At the r2SCAN+rVV10 level, the reaction C2H4(g) → C2H4* (addition to dangling bonds; one C atom bonds to each site) at the two atoms of one dimer (bare Si and bare Si) on otherwise saturated Cl/Si(001)-(2×1) surface (2.36 nm² supercell) (remark: its k-points omit Γ, so the gap may be too wide) shows an energy of the slab's highest occupied state with respect to vacuum prior to reaction of -6.06 eV and an E_LUMO − E_vac of the slab before reaction of -4.90 eV.
At the r2SCAN+rVV10 level, the etch step (*O)3Si(OH) + HF(g) + H2O(g) → (*O)2SiF(OH) + *OH + H2O(g) (HF breaking the Si-O back bond, with H2O as the proton's relay) on amorphous SiO2 surface bearing 1.4 free OH groups per square nanometer (surface Si with pre-reaction bonds to O of 1.62, 1.63, 1.65 and 1.66 Å, of which the 1.66 Å one breaks, lateral cell area 1.45 nm²) (remark: one patch of a glass that a learned potential made; one site of one small amorphous model; the surface is metastable, as it has a lower form) shows an energy of the highest occupied state of the initial slab, referenced to vacuum of -8.00 eV, a vacuum-aligned LUMO level of the starting slab of -2.21 eV and an outward dipole moment of the cell at the TS relative to the unreacted surface of 0.03 e Å.
At the r2SCAN+rVV10 level, the etch step (*N)SiF3 + HF(g) → *NH + SiF4(g) (HF breaking the last Si-N back bond; once the site has reacted with 2 HF) on non-crystalline Si3N4 with areal densities of 4.3 fluorine atoms/nm² and 4.3 NH groups/nm² (at the Si atom initially coordinated to three F at 1.57, 1.58 and 1.58 Å and one N at 1.67 Å, breaking the 1.67 Å bond, 1.16 nm² supercell) (remark: its edge-sharing tetrahedra may be unusually reactive; one patch of a glass that a learned potential made; one site of one small amorphous model; the surface is metastable, as it has a lower form) shows an E_HOMO − E_vac of the slab (after the step, any gaseous product desorbed) of -5.72 eV, an E_LUMO − E_vac of the slab (after the step, any gaseous product desorbed) of -1.52 eV and a post-reaction outward dipole of the simulation cell minus that of the pre-reaction surface (any gas-phase product excluded) of 0.30 e Å.
According to HSE06//r2SCAN+rVV10, hydroxylated monoclinic HfO2(-111), with 2.3 terminal OH and 2.3 bridging OH per nm², after replacing 1.5 OH per nm² by Cl (1.31 nm² surface cell) has an E_VBM − E_vac of the slab of -7.60 eV and an E_CBM − E_vac of the slab of -1.81 eV.